Calculated properties

At the Boltzmann equation in r2SCAN level, CdGeO3 (space group C2/c) shows a Wigner coherence term as a fraction of the total lattice thermal conductivity at 300 K (r2SCAN, Boltzmann transport) of 9.51 %, a κL anisotropy (max/min) at 300 K from the r²SCAN phonon BTE of 1.52, a lattice contribution to the thermal conductivity along the least conducting axis at 300 K, calculated by solving the BTE with the r²SCAN functional of 3.03 W/(m·K), a r2SCAN Boltzmann-equation mean phonon linewidth relative to frequency at 300 K of 2.28 % and an isotropic average of the lattice thermal conductivity at 300 K at the r2SCAN level of 3.61 W/(m·K).

At the Boltzmann equation in r2SCAN level, hexagonal YGaO3 (space group P63cm) shows a Wigner coherence term as a fraction of the total lattice thermal conductivity at 300 K (r2SCAN, Boltzmann transport) of 7.00 %, a κL anisotropy (max/min) at 300 K from the r²SCAN phonon BTE of 1.54, a lattice contribution to the thermal conductivity along the least conducting axis at 300 K, calculated by solving the BTE with the r²SCAN functional of 9.55 W/(m·K), a mean relative phonon linewidth at 300 K (r2SCAN) of 2.8 % and an average κL at 300 K (BTE, r2SCAN) of 11.27 W/(m·K).

According to Boltzmann equation in r2SCAN, Cu2HgSiSeS3 (space group Cm) has a Wigner coherence term as a fraction of the total lattice thermal conductivity at 300 K (r2SCAN, Boltzmann transport) of 8.33 %, a κL anisotropy (max/min) at 300 K from the r²SCAN phonon BTE of 1.92, a lattice contribution to the thermal conductivity along the least conducting axis at 300 K, calculated by solving the BTE with the r²SCAN functional of 0.85 W/(m·K), a mean relative phonon linewidth at 300 K (r2SCAN) of 4.2 % and an isotropic average of the lattice thermal conductivity at 300 K at the r2SCAN level of 1.35 W/(m·K).

According to Boltzmann equation in r2SCAN, Zn2NI (space group Pnma) has a Wigner coherence term as a fraction of the total lattice thermal conductivity at 300 K (r2SCAN, Boltzmann transport) of 16.00 %, a κL anisotropy (max/min) at 300 K from the r²SCAN phonon BTE of 1.41, a lattice contribution to the thermal conductivity along the least conducting axis at 300 K, calculated by solving the BTE with the r²SCAN functional of 1.38 W/(m·K), a r2SCAN Boltzmann-equation mean phonon linewidth relative to frequency at 300 K of 5.50 % and an isotropic average of the lattice thermal conductivity at 300 K at the r2SCAN level of 1.7 W/(m·K).

At the Boltzmann equation in r2SCAN+rVV10 level, Cs3SnTe3 (space group C2/c) shows a Wigner coherence term as a fraction of the total lattice thermal conductivity at 300 K (r2SCAN, Boltzmann transport) of 49.00 %, a κL anisotropy (max/min) at 300 K from the r²SCAN phonon BTE of 1.62, a lattice contribution to the thermal conductivity along the least conducting axis at 300 K, calculated by solving the BTE with the r²SCAN functional of 0.21 W/(m·K), a r2SCAN Boltzmann-equation mean phonon linewidth relative to frequency at 300 K of 4.80 % and a mean phonon thermal conductivity κph at 300 K calculated using r2SCAN with van der Waals corrections of 0.25 W/(m·K).

According to Boltzmann equation in r2SCAN, orthorhombic CaHfO3 (space group Pnma) has a Wigner coherence term as a fraction of the total lattice thermal conductivity at 300 K (r2SCAN, Boltzmann transport) of 10.14 %, a κL anisotropy (max/min) at 300 K from the r²SCAN phonon BTE of 1.17, a lattice contribution to the thermal conductivity along the least conducting axis at 300 K, calculated by solving the BTE with the r²SCAN functional of 4.47 W/(m·K), a mean relative phonon linewidth at 300 K (r2SCAN) of 2.3 % and an isotropic average of the lattice thermal conductivity at 300 K at the r2SCAN level of 4.91 W/(m·K).

According to Boltzmann equation in r2SCAN+rVV10, AgCd2GaSe2S2 (space group Cm) has a Wigner coherence term as a fraction of the total lattice thermal conductivity at 300 K (r2SCAN, Boltzmann transport) of 10.00 %, a κL anisotropy (max/min) at 300 K from the r²SCAN phonon BTE of 1.53, a lattice contribution to the thermal conductivity along the least conducting axis at 300 K, calculated by solving the BTE with the r²SCAN functional of 0.78 W/(m·K), a r2SCAN Boltzmann-equation mean phonon linewidth relative to frequency at 300 K of 4.20 % and an average κL at 300 K (BTE, r2SCAN) of 0.97 W/(m·K).

According to Boltzmann equation in r2SCAN+rVV10, SnSiTe2 (space group Pm) has a Wigner coherence term as a fraction of the total lattice thermal conductivity at 300 K (r2SCAN, Boltzmann transport) of 4.66 %, a κL anisotropy (max/min) at 300 K from the r²SCAN phonon BTE of 1.59, a lattice contribution to the thermal conductivity along the least conducting axis at 300 K, calculated by solving the BTE with the r²SCAN functional of 1.87 W/(m·K), a r2SCAN Boltzmann-equation mean phonon linewidth relative to frequency at 300 K of 3.93 % and a mean phonon thermal conductivity κph at 300 K calculated using r2SCAN with van der Waals corrections of 2.35 W/(m·K).

According to Boltzmann equation in r2SCAN, ordered Sn0.75Ge0.25O2 (space group Immm) has a Wigner coherence term as a fraction of the total lattice thermal conductivity at 300 K (r2SCAN, Boltzmann transport) of 1.40 %, a κL anisotropy (max/min) at 300 K from the r²SCAN phonon BTE of 1.56, a lattice contribution to the thermal conductivity along the least conducting axis at 300 K, calculated by solving the BTE with the r²SCAN functional of 22.19 W/(m·K), a r2SCAN Boltzmann-equation mean phonon linewidth relative to frequency at 300 K of 1.04 % and an isotropic average of the lattice thermal conductivity at 300 K at the r2SCAN level of 26.6 W/(m·K).

At the Boltzmann equation in r2SCAN level, SrIn2As2 (space group P2/m) shows a Wigner coherence term as a fraction of the total lattice thermal conductivity at 300 K (r2SCAN, Boltzmann transport) of 5.63 %, a κL anisotropy (max/min) at 300 K from the r²SCAN phonon BTE of 1.64, a lattice contribution to the thermal conductivity along the least conducting axis at 300 K, calculated by solving the BTE with the r²SCAN functional of 2.22 W/(m·K), a r2SCAN Boltzmann-equation mean phonon linewidth relative to frequency at 300 K of 1.23 % and an average κL at 300 K (BTE, r2SCAN) of 2.86 W/(m·K).

According to Boltzmann equation in r2SCAN, Ca6HfO8 (space group Fm-3m) has a Wigner coherence term as a fraction of the total lattice thermal conductivity at 300 K (r2SCAN, Boltzmann transport) of 4.75 %, a κL anisotropy (max/min) at 300 K from the r²SCAN phonon BTE of 1.00, a r2SCAN phonon thermal conductivity κph in the direction of poorest heat conduction at 300 K of 7.54 W/(m·K), a r2SCAN Boltzmann-equation mean phonon linewidth relative to frequency at 300 K of 1.78 % and an average κL at 300 K (BTE, r2SCAN) of 7.54 W/(m·K).

According to Boltzmann equation in r2SCAN, HgCd2Zn2Se5 (space group I-4m2) has a Wigner coherence term as a fraction of the total lattice thermal conductivity at 300 K (r2SCAN, Boltzmann transport) of 10.00 %, a lattice thermal conductivity anisotropy κ_max/κ_min at 300 K (r2SCAN) of 2.84, a r2SCAN phonon thermal conductivity κph in the direction of poorest heat conduction at 300 K of 0.53 W/(m·K), a mean relative phonon linewidth at 300 K (r2SCAN) of 4.1 % and an average κL at 300 K (BTE, r2SCAN) of 1.19 W/(m·K).

At the Boltzmann equation in r2SCAN+rVV10 level, Cu2In2Se3S (space group C2) shows a Wigner coherence term as a fraction of the total lattice thermal conductivity at 300 K (r2SCAN, Boltzmann transport) of 1.59 %, a κL anisotropy (max/min) at 300 K from the r²SCAN phonon BTE of 1.08, a lattice contribution to the thermal conductivity along the least conducting axis at 300 K, calculated by solving the BTE with the r²SCAN functional of 6.78 W/(m·K), a mean fractional phonon linewidth ⟨Γ/ω⟩ at T = 300 K from vdW-corrected r²SCAN of 3.3 % and an average κL at 300 K (BTE, r2SCAN) of 7.01 W/(m·K).

According to Boltzmann equation in r2SCAN, orthorhombic zinc tin nitride (space group Pna21) has a Wigner coherence term as a fraction of the total lattice thermal conductivity at 300 K (r2SCAN, Boltzmann transport) of 0.49 %, a κL anisotropy (max/min) at 300 K from the r²SCAN phonon BTE of 1.06, a lattice contribution to the thermal conductivity along the least conducting axis at 300 K, calculated by solving the BTE with the r²SCAN functional of 44.19 W/(m·K), a r2SCAN Boltzmann-equation mean phonon linewidth relative to frequency at 300 K of 0.41 % and an isotropic average of the lattice thermal conductivity at 300 K at the r2SCAN level of 45.38 W/(m·K).

According to Boltzmann equation in r2SCAN, PtSiSb (space group Pbca) has a Wigner coherence term as a fraction of the total lattice thermal conductivity at 300 K (r2SCAN, Boltzmann transport) of 0.60 %, a κL anisotropy (max/min) at 300 K from the r²SCAN phonon BTE of 1.73, a lattice contribution to the thermal conductivity along the least conducting axis at 300 K, calculated by solving the BTE with the r²SCAN functional of 11.51 W/(m·K), a mean relative phonon linewidth at 300 K (r2SCAN) of 0.5 % and an average κL at 300 K (BTE, r2SCAN) of 15.43 W/(m·K).

At the Boltzmann equation in r2SCAN level, Cu3Ga3SiSe8 (space group P-4) shows a Wigner coherence term as a fraction of the total lattice thermal conductivity at 300 K (r2SCAN, Boltzmann transport) of 2.07 %, a lattice thermal conductivity anisotropy κ_max/κ_min at 300 K (r2SCAN) of 1.12, a r2SCAN phonon thermal conductivity κph in the direction of poorest heat conduction at 300 K of 5.59 W/(m·K), a mean relative phonon linewidth at 300 K (r2SCAN) of 1.5 % and an average κL at 300 K (BTE, r2SCAN) of 5.80 W/(m·K).